Simulation summary

crystal, symmetry, functional, remark, ΔH_mix relative to In₂O₃ (R3̄c) and Ti₂O₃ (R3̄c) [meV atom⁻¹]
rhombohedral titanium indium oxide TiInO₃, No. 161, revPBE, doubtful: it includes the strain energy of another functional's geometry, 53.25